Calculated properties

## Sn-doped GaN (P63mc, 1.39% of N sites substituted, 6.1×10²⁰ cm⁻³), periodic neutral impurities, r2SCAN lattice of the undoped host, spin-orbit coupling neglected
LAK on r2SCAN geometries results
remark: not checked against measurements
calculated mean energy of the second-lowest minority-spin impurity band in the gap above the valence band edge: 1.80 eV
calculated lower edge of the second-lowest minority-spin impurity band in the band gap relative to the VBM: 1.73 eV
calculated E_top − E_VBM of the second-lowest minority-spin impurity band in the gap: 1.86 eV
occupancy of the second-lowest minority-spin band of impurity states in the forbidden gap: 50 %
tin fraction of the 2nd-lowest minority-spin impurity band in the gap: 36 %
fraction of the second-lowest minority-spin in-gap impurity band localized on the neighbors of Sn: 24 %

## zinc-blende SiC (3C, F-43m) with 6.25% Zn substitution on the C sublattice (3.0×10²¹ dopants/cm³), periodic neutral impurities, r2SCAN lattice of the undoped host, spin-orbit coupling neglected
r2SCAN results
remark: not checked against measurements; the valence band edge is ill-defined
calculated mean energy of the second-lowest minority-spin impurity band in the gap above the valence band edge: 1.83 eV
calculated lower edge of the second-lowest minority-spin impurity band in the band gap relative to the VBM: 1.51 eV
calculated E_top − E_VBM of the second-lowest minority-spin impurity band in the gap: 2.12 eV
occupancy of the second-lowest minority-spin band of impurity states in the forbidden gap: 16 %
zinc fraction of the 2nd-lowest minority-spin impurity band in the gap: 28 %
fraction of the second-lowest minority-spin in-gap impurity band localized on the neighbors of Zn: 30 %